With RPBE, we obtain for a single O adatom on Co(0001) (remark: the same calculation in r2SCAN+rVV10 missed its lab check on barriers) a hopping diffusion barrier in the easiest direction of 0.359 eV.
Calculations on a single Sn atom adsorbed on the bare Ta-terminated θ-TaN(0001) surface with RPBE (remark: the same calculation in r2SCAN+rVV10 missed its lab check on barriers) yield a hopping diffusion barrier in the easiest direction of 0.154 eV.
With RPBE, we obtain for a single Mo adatom on Cu(100) with Ru in a quarter of its top layer (remark: not checked against measurements; the adatom is metastable, as it's lower once it enters or rearranges the surface; it may sink or react before it hops; the slab's magnetism may be an artefact; the added element's arrangement is assumed) a hopping diffusion barrier in the easiest direction of 0.957 eV and a barrier for exchange with a surface atom of 0.299 eV.
Calculations on an individual Al ad-atom on Al(111) whose topmost layer has one in four atoms replaced by Ta with PBEsol (remark: not checked against measurements; the added element's arrangement is assumed) yield a hopping diffusion barrier in the easiest direction of 0.366 eV and a barrier for exchange with a surface atom of 0.452 eV.